Calculated properties

gas-phase reaction B(NMe2)2(OiPr) → B(NMe2)(OiPr) + NMe2 by a collision-limit estimate on PBE0-D3(BJ) (remark: not checked against measurements) => log10 of an upper bound on the high-pressure rate constant in s⁻¹ (200 °C) -26.7, log10 of an upper bound on the high-pressure rate constant in s⁻¹ (300 °C) -18.4, log10 of an upper bound on the high-pressure rate constant in s⁻¹ (400 °C) -12.6
OH-terminated α-cristobalite SiO2(101) (4.9 single silanols/nm²), etch step (*O)3Si(OH) + HF(g) + HF(g) → (*O)3SiF + HF(g) + H2O(g) (HF replacing OH, with a second HF as the proton's relay), surface area of 1.63 nm² per cell by RPBE//r2SCAN+rVV10 (remark: r2SCAN+rVV10 missed its lab check on barriers) => activation barrier (from the adsorbed state) 1.09 eV, transition-state energy (relative to the separated reactants) 0.41 eV, reverse barrier (from the adsorbed products) 1.56 eV, overall barrier (largest rise from any state to a later one, desorption included) 1.09 eV
non-crystalline In–Ga–Zn oxide with [In]:[Ga]:[Zn] = 2:1:1, In atom (bonded to 6 O; 3.86 Å from the defect) at an O vacancy (charge 0; the missing O was bonded to 3 In and 1 Ga; nearest metals In at 1.8 Å, Ga at 1.9 Å, In at 2.6 Å, In at 3.4 Å and In at 3.6 Å) by r2SCAN (remark: such values missed their lab check, which had only other elements; a learned potential made the glass) => quadrupole coupling C_Q of ¹¹⁵In -199 MHz, field-gradient asymmetry η 0.54
Al(CH3CH(CH3)O)Cl(ad) dissociation to AlCl(ad) + CH3CH(CH3)O(ad) over Al3Ti(110) with Al termination by harmonic transition-state theory on optB88-vdW//rev-vdW-DF2 (remark: the same calculation in rev-vdW-DF2 missed its lab check on barriers; the saddle has no imaginary mode on a rigid slab) => log10 of the forward rate constant in s⁻¹ (200 °C) 5.0, log10 of the forward rate constant in s⁻¹ (300 °C) 6.4, log10 of the forward rate constant in s⁻¹ (400 °C) 7.3, log10 of the backward rate constant in s⁻¹ (300 °C, per site at unit coverages) 10.7
a-InGaZnO4, surface OH number density = 6.9 per nm², etch step *Zn + *OH + HI(g) → *Zn-I + H2O(g) (HI turning OH into H2O, with its I going to Zn), surface area of 1.16 nm² per cell by HSE06-D3(BJ)//r2SCAN+rVV10 (remark: not checked against measurements; one patch of a glass that a learned potential made; the surface is metastable, as it has a lower form) => adsorption energy before reaction (negative if bound) -0.54 eV, reaction energy (from the separated reactants to the separated products) -1.25 eV, reaction energy (from the separated reactants to the adsorbed products, before desorption) -1.39 eV, desorption energy of the gaseous product 0.15 eV
4H-SiC (P63mc), interstitial Co by r2SCAN with HSE06 band edges (remark: a lower state may be missing; a charge may not be stable) => zero phonon line (hole capture at charge 0) 1.68 eV, relaxation energy (hole capture at charge 0) 0.60 eV, emission width at 300 K (hole capture at charge 0) 0.49 eV
amorphous In-Zn oxide (In:Zn = 1:3), O atom (of a hydroxyl; neighbours Zn at 1.94 Å (which has 4 O), Zn at 1.97 Å (4 O), Zn at 2.09 Å (4 O); H at 1.015 Å; 1.02 Å from the defect) at interstitial H (charge +1; as a hydroxyl; nearest metals Zn at 2.4 Å, Zn at 2.5 Å, Zn at 2.5 Å, Zn at 2.5 Å and In at 2.6 Å), 1 eV broadening, energy scale calibrated to ZnO's measured peak by LAK with a full core hole on r2SCAN geometries (remark: not checked against measurements; a learned potential made the glass) => peak cross-section of the O K-edge absorption (1st of 4 peaks) 1.28 Mb, peak cross-section of the O K-edge absorption (2nd of 4 peaks) 1.09 Mb, peak cross-section of the O K-edge absorption (3rd of 4 peaks) 0.87 Mb, peak cross-section of the O K-edge absorption (4th of 4 peaks) 0.50 Mb
formation of TiN* and H* from adsorbed TiHN on (100)-oriented TiN with N/Ti surface termination by harmonic transition-state theory on rev-vdW-DF2 (remark: this method missed its lab check on barriers) => log10 of the forward rate constant in s⁻¹ (200 °C) -0.9, log10 of the forward rate constant in s⁻¹ (300 °C) 1.6, log10 of the forward rate constant in s⁻¹ (400 °C) 3.4, log10 of the backward rate constant in s⁻¹ (300 °C, per site at unit coverages) 10.1
amorphous In-Zn oxide (In:Zn = 1:5), O atom (bonded to 2 In and 2 Zn; 3.77 Å from the defect) at an O vacancy holding two H (charge +2; as one H on metal and a hydroxyl; the missing O was bonded to 1 In and 3 Zn; nearest metals Zn at 1.9 Å, Zn at 2.2 Å, In at 2.3 Å, Zn at 2.8 Å and Zn at 3.1 Å) by HSE06 on r2SCAN geometries (remark: such values missed their lab check; a learned potential made the glass; the sign means little, as η is near 1) => quadrupole coupling C_Q of ¹⁷O -2.30 MHz
a shorted capacitor of wurtzite GaN (0001) between N-ended TiN(111) electrodes, 8 cation planes thick, rock-salt TiN strained to fit the film, abrupt single-domain model by HSE06 band edges on the r2SCAN+rVV10 line-up (remark: this method missed its lab check; the electrode is strained by up to 6.6%; an electrode reconstructed; sensitive to the k-mesh; in GaN, electron barriers came out too high and hole barriers too low) => electron barrier (interface that the polarization points away from) 1.46 eV, electron barrier (interface that the polarization points toward) 1.35 eV, hole barrier (interface that the polarization points away from) 1.82 eV, hole barrier (interface that the polarization points toward) 1.92 eV
ordered In0.125Al0.875N (#8), substitutional C impurity at the Al site, chemically ordered alloy, 4b site, 4 N neighbors, mean bond length 1.89 Å by r2SCAN with HSE06 band edges (remark: this method missed its lab check) => highest stable charge 1 e, lowest stable charge -1 e
cleavage of chlorine from surface-bound SiCl2, with SiCl and Cl both staying adsorbed, on NbSi2(10-12) terminated by silicon by harmonic transition-state theory on RPBE//rev-vdW-DF2 => log10 of the forward rate constant in s⁻¹ (200 °C) 9.6, log10 of the forward rate constant in s⁻¹ (300 °C) 10.1, log10 of the forward rate constant in s⁻¹ (400 °C) 10.4, log10 of the backward rate constant in s⁻¹ (300 °C, per site at unit coverages) 4.7, log10 of the reaction probability per collision from the gas (300 °C) 0.0